Computed values

Ag₂Au (space group P6̄2m, #189) by r2SCAN-L → average DOS within approximately ±0.4 eV of the Fermi level 0.267 states/eV per atom
ZrMoO5 (space group C2/c) by GGA-PBEsol → average volume per atom 17.3 Å3/atom
TaP (space group I41md), neutral Ta interstitial, 36-atom cell, Ta-rich by LDA (remark: doubtful: it includes the strain energy of another functional's geometry) → energy of formation 5.75 eV
B₂C₈CuN₈, neutral carbon vacancy (site 1 of 3) in a sheet, 19-atom cell, from the pure elements by MACE-MPA-0 (machine-learned potential) → energy of formation 1.58 eV
Ag₈Ba₃Ga₃ (space group P1̄, #2), lanthanum substituting for barium (17-fold site), 1 in 6 by MS-PBEl → average DOS within approximately ±0.4 eV of the Fermi level 0.483 states/eV per atom
C₃Cu₂S₃ (space group P1̄, #2), aluminum substituting for carbon (site 1 of 3), 1 in 12 by PET-OMAD-S (machine-learned potential) → energy of substitution 0.24 eV
Bi3SbSeTe5 (space group Imm2) by OFR2 → average DOS within approximately ±0.4 eV of the Fermi level 0.591 states/eV per atom
Ti2Mo (space group I4/mmm), (001) surface, 9.4 Å film by LDA → work function Φ 3.70 eV